Nb11O13 in P4/mmm (along: 0 0 1) was studied in r2SCAN meta-GGA, where its c-axis ideal tensile strength σ_ideal equals 37.2 GPa and its critical tensile strain εc at peak stress equals 16 %.
TaN in P6_3/mmc (along: 0 0 1) was studied in r2SCAN meta-GGA, where its c-axis ideal tensile strength σ_ideal equals 119.4 GPa and its critical tensile strain εc at peak stress equals 33 %.
Within r2SCAN+U, trirutile-type NiSb2O6 (along: 0 0 1) is found to have a c-axis ideal tensile strength σ_ideal of 37.3 GPa and a critical tensile strain εc at peak stress of 20 %.
TaReIr in I4_1/amd (along: 0 0 1) was studied in r2SCAN meta-GGA, where its c-axis ideal tensile strength σ_ideal equals 41.4 GPa and its critical tensile strain εc at peak stress equals 25 %.
ScOs2BC2 in P6_3/mmc (along: 0 0 1) was studied in r2SCAN meta-GGA, where its c-axis ideal tensile strength σ_ideal equals 50.3 GPa and its critical tensile strain εc at peak stress equals 28 %.
ScMo2Re2C4 in P-3m1 (along: 0 0 1) was studied in r2SCAN meta-GGA, where its c-axis ideal tensile strength σ_ideal equals 57.2 GPa and its critical tensile strain εc at peak stress equals 13 %.